First-principles data

[DFT-r2SCAN] Fe2Se3S [Pm] (remark: signs depend on the cell's orientation): second-harmonic coefficient (d33) = -7.36 pm/V
[DFT-r2SCAN] ordered In0.5Ga0.5N [I-42d, no. 122] (remark: signs depend on the cell's orientation): second-harmonic coefficient (d14) = -0.86 pm/V
[DFT-r2SCAN] Ga1 Mg1 N1 O1 [Pca2_1, no. 29] (remark: signs depend on the cell's orientation): second-harmonic coefficient (d31) = -0.20 pm/V
[DFT-r2SCAN] ordered Ga0.5Al0.5N [P3m1, no. 156] (remark: signs depend on the cell's orientation): second-harmonic coefficient (d31) = -0.70 pm/V, second-harmonic coefficient (d33) = -0.18 pm/V